1. ScB₂/GaAs(100) contact: r2SCAN interface energy 0.70 J/m²
2. ErPt₂/diamond(100) contact: r2SCAN interface energy 4.13 J/m²
3. HfRu/α-Ga₂O₃(0001) contact: r2SCAN interface energy -0.04 J/m²
4. Pt₂Ga₃/AlGaN₂(0001̄) contact: r2SCAN interface energy 1.89 J/m²